Calculated properties

Crystal & Symmetry & Case & Theory & Remark & Result \\
\hline
Al$_4$La$_2$Pt$_3$Sn & P$\bar{4}$m2 & neutral Al on the Pt site (4-fold site), 30-atom supercell & r²SCAN+SOC & - & density of states within about 0.4 eV of the Fermi energy 0.496 states/eV per atom \\
barium palladium boride (BaPd4B) & No. 62 & Vac_B⁰ defect, 24-atom cell & DFT-PBEsol & - & density of states within about 0.4 eV of the Fermi energy 0.372 states/eV per atom \\
CInZr$_6$ & R$\bar{3}$ & - & MGGAC & - & density of states within about 0.2 eV of the Fermi energy 0.801 states/eV per atom \\
In$_3$ScSe$_6$Y$_2$ & C2/m & (010) face, 6.0 Å thin film & DFT-r2SCAN & - & VBM depth below vacuum 3.87 eV \\
FeMn$_4$Ni$_5$ & C2/m & - & MACE-MPA-0 (machine-learned potential) & - & formation energy -0.03 eV atom⁻¹ \\
InNa$_5$S$_4$ & P2$_1$/m & neutral vacant Na site (site 3 of 4), 40-atom supercell & AM05 & doubtful & total spin moment per cell 0.275 Bohr magnetons; maximum site-projected spin moment 0.017 Bohr magnetons \\
MgGe2O3 & C2/m & - & DFT-r2SCAN & - & CBM effective mass 0.86 m0 \\
BaCa2Mg9 & C2/m & Cu substituting for Mg (site 2 of 3), 1 in 27 & DFT-r2SCAN & - & substitution energy E$_{sub}$ 0.43 eV \\